First-principles data

We ran PBEsol on the point defect Cs_Ag^{0} in AgCs2As (Cmcm) (supercell size: 32 atoms, reference: pure elements) and found that its formation energy E_f is 1.46 eV.